DFT results

formula & symmetry & case & measured & theory & remark & computed electronic band gap [eV] \\
\hline
Sn₂As₂Te₅ & #164 & - & - & revPBE0 & doubtful & 0.76 \\
zinc-blende magnesium selenide & #216 & (001) in-plane biaxial strain of -1.2% & unstrained MgSe (zinc blende, F-43m): band gap = 4.05 eV (300 K) & r²SCAN & - & 3.35 \\
MgLaAg2Cu2 & P-3m1 & on the lattice of MgLaAg2Zn2 & - & r²SCAN & - & 0.00 \\
Ba₂SrNAs & #123 & - & - & HSE & - & 0.39 \\
CaCo₂Si₂N & #139 & - & - & MS2 & - & 0.00 \\
aluminum phosphate & #65 & - & AlPO4 (phase not stated): optical gap = 8.1 eV & HSE & - & 5.47 \\
NaCl-type scandium monoselenide & - & (001) biaxial strain, ε∥ = +2%, ε⊥ = 0 & - & HSE & - & 0.00 \\
Sr₂CdH₆ & #225 & with the lattice vectors of Ba₂CdH₆ & - & evGW0@r2SCAN & - & 2.99 \\
zinc oxide & #216 & [001] axis strained uniaxially by +3% & unstrained ZnO (zinc blende, F-43m): band gap = 3.27 eV & GGA-PBEsol & - & 0.57 \\
ZnPbO₃ & #155 & - & - & HISS & - & 1.91 \\
AuCd & R-3m & on the lattice of AuAg & - & HSE & - & 0.00 \\
ordered Ba₀.₅Sr₀.₂₅Ca₀.₂₅CO₃ & #6 & - & - & HSE & - & 6.58 \\
Cu2FeSiS4 & I-42m & - & - & HISS & not the ground state & 2.93 \\
rutile tin dioxide & #136 & - & band gap = 3.7 eV (rutile, 0 K) & GW (G0W0 from r2SCAN) & - & 3.02 \\
BaAg₂P₂ & #139 & with the lattice vectors of BaCu₂P₂ & - & rSCAN & - & 0.00 \\
NbPd₂Al & #123 & at 2 gigapascals & - & GGA-PBEsol & - & 0.00 \\